Calculated properties

HSE06-D3(BJ)//r2SCAN+rVV10 run on α-cristobalite SiO2(101) with 4.9 single silanols per nm², reaction La-O-H* + Ti(OMe)4 → La-O-Ti(OMe)3* + MeOH (next cycle's ligand exchange; following O-H* + LaCp3 → O-La(C5H5)2* + CpH and then O-La(C5H5)2* + H2O → O-La(C5H5)(OH)* + CpH and then O-La(C5H5)(OH)* + H2O → O-La(OH)2* + CpH; the grafted La is bonded to two O and two OH of the surface), 1.63 nm² cell (remark: the starting surface has a lower form) finished: post-reaction slab LUMO (vs. vacuum, any volatile product removed) = -1.22 eV